Calculated properties

the BiAgSrSe3(0 1 0) surface in P2_1/m, No. 11 (10.4 Å film) was studied in HISS+SOC (remark: doubtful: it includes the strain energy of another functional's geometry), where its surface energy equals 0.4 J/m².
Within r²SCAN, the TlKCl2(1 1 0) surface in Fm-3m, No. 225 (8.0 Å film) is found to have a surface energy of 0.2 J/m².
the Sn3InSe4(1 1 0) surface in P4/mmm, No. 123 (5.9 Å film) was studied in r²SCAN, where its surface energy equals 0.1 J/m².
The (010) surface of RhGeTe in Pbca (9.6 Å film) was studied in r²SCAN, where its surface energy equals 1.1 J/m².
Within r²SCAN, the (100) surface of CuZn3Ga in Cmcm (4.3 Å film) is found to have a surface energy of 0.9 J/m².
the Ga2CuPtCa(1 0 0) surface in I-4m2, No. 119 (6.2 Å film) was studied in HSE (remark: doubtful: it includes the strain energy of another functional's geometry), where its surface energy equals 1.0 J/m².
Within DFT-LDA, the Ga2BAs3(1 0 0) surface in I-4m2, No. 119 (9.4 Å film) (remark: doubtful: it includes the strain energy of another functional's geometry) is found to have a surface energy of 0.8 J/m².
Within r2SCAN+SOC, the ZnNb4Si(1 0 1) surface in P4/mcc, No. 124 (5.9 Å film) (remark: doubtful: it includes the strain energy of another functional's geometry) is found to have a surface energy of 2.4 J/m².
Within HSE, the (100) surface of Zr6PtPd in I4/mmm (11.7 Å film) (remark: doubtful: it includes the strain energy of another functional's geometry) is found to have a surface energy of 1.6 J/m².
Within GGA-PBEsol, the Zn5AuCa6(0 1 0) surface in Cmmm, No. 65 (15.3 Å film) is found to have a surface energy of 0.8 J/m².
The (110) surface of MgNbPt2 in P4/mmm (10.1 Å film) was studied in r²SCAN, where its surface energy equals 2.1 J/m².
the Zn8Pt2Mn(0 1 0) surface in Immm, No. 71 (3.5 Å film) was studied in r2SCAN+rVV10 (remark: not the ground state), where its surface energy equals 1.2 J/m².
Within BEEF-vdW, the InCu2(0 0 1) surface in Cmcm, No. 63 (4.3 Å film) (remark: doubtful: it includes the strain energy of another functional's geometry) is found to have a surface energy of 0.7 J/m².
the In4Cu2Sr3(1 1 0) surface in C2/m, No. 12 (8.6 Å film) was studied in GGA-PBEsol (remark: doubtful: the cells may differ in a second way, such as a distortion that only some of them made, so their differences needn't come from the stated change), where its surface energy equals 0.7 J/m².
The (100) surface of BaZnGe3 in I4mm (9.4 Å film) was studied in GGA-PBEsol, where its surface energy equals 0.6 J/m².
Within r2SCAN+D3(BJ), the Zr4GeC2S(11-20) surface in P-6m2, No. 187 (6.7 Å film) (remark: doubtful: it includes the strain energy of another functional's geometry) is found to have a surface energy of 2.4 J/m².
The (010) surface of VPd5 in Cmmm (11.4 Å film) was studied in r²SCAN, where its surface energy equals 1.5 J/m².
the MoWVGe6(1 0 0) surface in Fmm2, No. 42 (9.3 Å film) was studied in GGA-PBEsol, where its surface energy equals 1.9 J/m².
the CuNiSc(1 1 0) surface in I4mm, No. 107 (11.3 Å film) was studied in PET-OMat-S (machine-learned potential), where its surface energy equals 1.2 J/m².
Within GGA-PBEsol, the (100) surface of Bi2Se2Te in Immm (6.4 Å film) is found to have a surface energy of 0.6 J/m².
Within PET-OMat-S (machine-learned potential), the Rh2Cr(0001) surface in P6_3/mmc, No. 194 (19.1 Å film) is found to have a surface energy of 1.5 J/m².
the MoZr2Si6(0 0 1) surface in C222, No. 21 (13.4 Å film) was studied in PET-OMat-S (machine-learned potential), where its surface energy equals 1.3 J/m².
the RhYPO(1 0 0) surface in P4/nmm, No. 129 (7.8 Å film) was studied in HSE (remark: doubtful: it includes the strain energy of another functional's geometry), where its surface energy equals 1.2 J/m².
Within PET-OMat-S (machine-learned potential), the MoV(1 1 0) surface in Fd-3m, No. 227 (10.8 Å film) is found to have a surface energy of 2.6 J/m².
Within HSE, the CuNb2Ti(1 1 0) surface in P4mm, No. 99 (9.2 Å film) (remark: doubtful: it includes the strain energy of another functional's geometry) is found to have a surface energy of 2.1 J/m².
the SnZnIrSr(11-20) surface in R3m, No. 160 (8.8 Å film) was studied in r²SCAN, where its surface energy equals 1.0 J/m².
Within PET-MAD-S 1.6 (machine-learned potential), the (10-10) surface of Ca2Cu3Ge in P63/mmc (13.8 Å film) is found to have a surface energy of 0.9 J/m².
the InAu3Pd(0 1 0) surface in Cmcm, No. 63 (10.7 Å film) was studied in HSE (remark: doubtful: it includes the strain energy of another functional's geometry), where its surface energy equals 1.0 J/m².
The (010) surface of ZrGa2 in Cmmm (19.2 Å film) was studied in r²SCAN, where its surface energy equals 1.3 J/m².
Within MACE-MPA-0 (machine-learned potential), the Cu2NiCo(11-20) surface in P3m1, No. 156 (6.2 Å film) is found to have a surface energy of 2.0 J/m².
The (1 0 1) facet of manganese aluminum (MnAl) in P4/mmm, No. 123 (8.5 Å film) was studied in PET-OMat-S (machine-learned potential), where its surface energy equals 1.7 J/m².
Within rev-vdW-DF2, the (11-20) facet of cesium dibromoiodate(I) (CsIBr2) in R-3m, No. 166 (16.1 Å film) (remark: doubtful: it includes the strain energy of another functional's geometry) is found to have a surface energy of 0.2 J/m².